{"formula": "Pb4GeTe5", "sg": "Immm", "case": "on the lattice of Pb4SnTe5", "xc": "DFT-HSE06", "mean NN distance [Å]": 3.192, "average distance from the Ge site to its 6 nearest neighbors [Å]": 3.136}
{"formula": "WTiSe2Te2", "sg": "P3m1", "case": "constrained to the NbWSe2Te2 lattice", "xc": "r2SCAN+rVV10", "mean NN distance [Å]": 2.612, "average distance from the Ti site to its 6 nearest neighbors [Å]": 2.649}
{"formula": "CaLaRu2Sn2", "sg": "P4mm", "case": "+4.5% biaxial strain in the (001) plane, other dimensions held", "xc": "DFT-r2SCAN", "mean NN distance [Å]": 2.879, "shortest Ru–neighbor distance in the first coordination shell [Å]": 2.752, "maximum first-shell bond length around ruthenium [Å]": 2.757}
{"formula": "Al4Pt2Ru", "sg": "R-3m", "case": "+2% uniaxial deformation along [0001], cell otherwise fixed", "xc": "DFT-r2SCAN", "mean NN distance [Å]": 2.568, "shortest Ru–neighbor distance in the first coordination shell [Å]": 2.598, "maximum first-shell bond length around ruthenium [Å]": 2.999}
{"formula": "Zn4MgS3Se2", "sg": "R3m", "case": "+3.6% uniaxial deformation along [1-100], cell otherwise fixed", "xc": "DFT-PBEsol", "mean NN distance [Å]": 2.389, "shortest Mg–neighbor distance in the first coordination shell [Å]": 2.438, "maximum first-shell bond length around magnesium [Å]": 2.474}
{"formula": "WV2Ta3", "sg": "Cmmm", "case": "constrained to the Ta3Nb2W lattice", "xc": "DFT-r2SCAN", "mean NN distance [Å]": 2.805, "average distance from the V site to its 8 nearest neighbors [Å]": 2.839}
{"formula": "LaAlF6", "sg": "R-3", "xc": "DFT-PBEsol", "mean NN distance [Å]": 1.878, "average distance from the Al site to its 6 nearest neighbors [Å]": 1.815}
{"formula": "GaZn2Ti3", "sg": "P4/mmm", "case": "(001) biaxial strain, ε∥ = +1.5%, ε⊥ = 0", "xc": "DFT-r2SCAN", "mean NN distance [Å]": 2.787, "shortest Ti–neighbor distance in the first coordination shell [Å]": 2.781, "maximum first-shell bond length around titanium [Å]": 2.856}
{"formula": "Ti2S2SeTe", "sg": "P3m1", "case": "constrained to the Hf2S2SeTe lattice", "xc": "r2SCAN+D3(BJ)", "mean NN distance [Å]": 2.568, "average distance from the Ti site to its 6 nearest neighbors [Å]": 2.591}
{"formula": "AuCs2Cl", "sg": "Cmcm", "case": "(001) biaxial strain, ε∥ = +2.4%, ε⊥ = 0", "xc": "DFT-HSE06", "mean NN distance [Å]": 3.415, "shortest Cs–neighbor distance in the first coordination shell [Å]": 3.529, "maximum first-shell bond length around cesium [Å]": 3.722}
{"formula": "PbHgCl6", "sg": "R-3", "case": "constrained to the HgSnCl6 lattice", "xc": "DFT-r2SCAN", "mean NN distance [Å]": 2.568, "average distance from the Pb site to its 6 nearest neighbors [Å]": 2.554}
{"formula": "CaK2H3F", "sg": "Immm", "case": "(001) biaxial strain, ε∥ = +1%, ε⊥ = 0", "xc": "DFT-HSE06", "mean NN distance [Å]": 2.374, "shortest H–neighbor distance in the first coordination shell [Å]": 2.226, "maximum first-shell bond length around hydrogen [Å]": 2.292}